| compound | space group | case | functional | remark | result |
|---|---|---|---|---|---|
| SrPtIn | Pnma | - | r²SCAN-L | - | density of electronic states g(E) within roughly 0.4 eV on either side of the Fermi level 0.520 states/eV per atom |
| orthorhombic CuBi | Pmma | two-dimensional (2D) nanosheet, 2 layers | HSE06+D3(BJ) | doubtful | density of electronic states g(E) within roughly 0.2 eV on either side of the Fermi level 0.215 states/eV per atom |
| hexagonal BaCaGa2Si2 | P63/mmc | neutral Ga-on-Si antisite defect (Ga_Si), 36-atom cell | DFT (PBEsol) | - | density of electronic states g(E) within roughly 0.4 eV on either side of the Fermi level 0.371 states/eV per atom |
| tetragonal Fe4Pt3Ni | P4/mmm | - | SOGGA | doubtful: it includes the strain energy of another functional's geometry | formation energy from the elements -0.1 eV/atom |
| orthorhombic BiAsS3 (001) surface | Pnma | 19.5 Å film | DFT (r2SCAN) | - | surface formation energy 0.2 J/m² |
| Ti2Ta | P6/mmm | - | DFT (r2SCAN) | - | volume 17 Å^3/atom |
| tetragonal CoPd3 | I4/mmm | substitutional Pt impurity at the Pd site (Pt_Pd) (site 2 of 2), 1 in 24 | MS1 | doubtful: the result may owe much to the strain of another method's geometry | density of electronic states g(E) within roughly 0.4 eV on either side of the Fermi level 1.241 states/eV per atom; spin polarization near the Fermi level -62.23 %; total spin magnetic moment of the cell 25.69 μ_B |
| monoclinic CuAsO2 | C2 | - | HLE16 | - | harmonic mean of the directional hole effective masses 1.254 m_e |
| NbV3As4Te4 | C2 | - | PET-OMat-S (machine-learned potential) | - | polycrystalline transverse sound velocity 2.918 km/s; θD from the mean sound velocity 355.4 K |
| rhombohedral Cs2InBiI6 (10-10) surface | R-3 | 10.2 Å film | PBEsol+D3 | - | VBM depth below vacuum 5.2 eV |
| orthorhombic SrAu2SnSe4 | I222 | - | DFT (PBEsol) | doubtful | electron effective mass 0.37 m_e |
| NbCu2 | P6/mmm | (11-20) surface, 10.6 Å film | N12 | doubtful: it includes the strain energy of another functional's geometry | surface formation energy 2.3 J/m² |
| Zr4AlAs | P4/mcc | (101) surface, 4.2 Å film | HISS | - | density of electronic states g(E) within roughly 0.2 eV on either side of the Fermi level 0.747 states/eV per atom |
| monoclinic Zr2Ti3Si4 (010) surface | P21/c | 13.5 Å film | DFT-LDA | - | electron work function 3.1 eV |
| trigonal V10Ge7 | P-31m | neutral Ge self-interstitial (Ge_i), 34-atom cell | HISS | - | density of electronic states g(E) within roughly 0.4 eV on either side of the Fermi level 0.393 states/eV per atom |
| monoclinic ordered In0.75Al0.25Sb | C2/m | - | DFT (PBEsol) | - | density of electronic states g(E) within roughly 0.2 eV on either side of the Fermi level 0.588 states/eV per atom |